DFT results

HSE06//r2SCAN+rVV10 gives the removal of one surface atom as GeF2(g) on initially clean Ge(100)-p(2×2) with buckled dimers after adsorption of 3.1 F atoms per nm² (A = 1.28 nm² per surface cell) (remark: not checked against measurements; an upper bound) a removal energy of the most easily removed site found, with surface species providing any ligands of 2.94 eV.
RPBE//r2SCAN+rVV10 gives the reaction Ru(tmm)(CO)3 → Ru(tmm)(CO)2* + CO* (Ru(tmm)(CO)3 = tricarbonyl(trimethylenemethane)ruthenium) on clean W(110) (slab cell with a surface area of 1.13 nm²) (remark: r2SCAN+rVV10 missed its lab check on barriers) a ΔETS (vs. separated reactants) of -2.42 eV.